DFT results

At the PET-OMat-S (machine-learned potential) level, TiTaCoAl [Pmmm] shows an atomic volume of 14.9 A^3/atom. At the WC level, hexagonal HfMnGe [No. 189] (+0.75% [0001] uniaxial strain) (remark: doubtful: the result may owe much to the strain of another method's geometry) shows a magnetic moment of 0.54 μB/atom. According to GGA-PBEsol, cubic MgCd [No. 227] (in the unit cell of LiCd) has a lowest optical phonon frequency at Γ (imaginary shown as negative) of 128.6 1/cm. At the GGA-PBEsol level, tetragonal HfSi₄C₅ [No. 82] shows a static dielectric constant of 13.7. At the PET-OMAD-S (machine-learned potential) level, rhombohedral Al₂AsSb [No. 160] shows a C44 of 28.33 GPa. According to PET-OMat-S (machine-learned potential), hexagonal FeIr₂Ni [No. 187] has a Hill shear modulus of 120.9 GPa, an aggregate Young's modulus Y (VRH) of 317.7 GPa, a C11 of 493.9 GPa, a C12 of 187.1 GPa, a C13 of 183.9 GPa and a C33 of 460.3 GPa. At the PET-OMAD-S (machine-learned potential) level, chalcopyrite CuGaTe2 [I-42d] (+1.6% biaxial strain in the (001) plane) (remark: without LO-TO splitting) shows a highest Γ-point phonon frequency of 199 1/cm. According to PET-MAD-S 1.6 (machine-learned potential), tetragonal SrLaGaO₄ [No. 107] ((100) in-plane biaxial strain of -1.5%) has a ΔE vs. the undeformed cell of 5.331 meV per atom and an average of the two in-plane principal stresses (tension taken as positive) of -4.392 GPa. According to GGA-PBE, In2ScAlN4 [P3m1] has a conduction-band effective mass of 0.18 m_0. According to PBE+D3, PbSnO2 [P4mm] (+2% uniaxial strain along [001], other dimensions held) has a lowest optical phonon frequency at Γ (imaginary shown as negative) of 93.77 1/cm. According to GGA-PBEsol, tetragonal SrFeO₂ [No. 123] has a magnetic moment of 0.75 μB/atom. According to GGA-PBEsol, a two-dimensional crystal of InS (uniaxial ΔL/L0 = +1.6% along the in-plane direction orthogonal to a shortest lattice vector) has a ΔE vs. the undeformed cell of 1.389 meV per atom and a uniaxial membrane stress (negative in compression) of 0.906 N/m.